Computed values

1. La4Si2O7Se3 in I4_1/amd, lanthanum vacancy defect, site 16h at 0 0.01 0.33: DFT-HSE06 (-1/-3) transition level above the valence band 0.80 eV, (-1/-3) transition level below the conduction band 2.53 eV
2. CuGaSeS in I2_12_12_1, fluorine-for-sulfur substitution: r2SCAN with HSE06 band edges (+1/-1) transition level above the valence band 1.21 eV, (+1/-1) transition level below the conduction band 0.53 eV
3. CdSnAsP in I2_12_12_1, antimony-for-tin substitution: DFT-HSE06 (+1/0) donor level above the valence band 0.75 eV, (+1/0) donor level below the conduction band 0.00 eV
4. HfZrO4 in Pc, La on Zr's site next to Y on Hf's site, an ordered alloy: DFT-r2SCAN (remark: the host may rearrange around La_Zr–Y_Hf(+1)) (+1/0) donor level above the valence band 0.06 eV
5. RbCdCl3 in Pnma, Rb vacancy: DFT-HSE06 (remark: further charges may be stable) (+1/-1) transition level above the valence band 0.98 eV, (+1/-1) transition level below the conduction band 4.13 eV
6. CuPt-ordered GaAlAs2 in R3m, Mg on Al's site: r2SCAN with HSE06 band edges (0/-1) acceptor level above the valence band 0.04 eV, (0/-1) acceptor level below the conduction band 1.67 eV
7. IGZO in P2/m, hafnium-for-indium substitution neighboring a tungsten-for-indium substitution, an ordered alloy: PBE0 (+3/+2) triple donor level above the valence band 2.76 eV
8. wurtzite GaN in P63mc, B on Ga's site next to Zn on Ga's site: DFT-r2SCAN (0/-1) acceptor level above the valence band 0.22 eV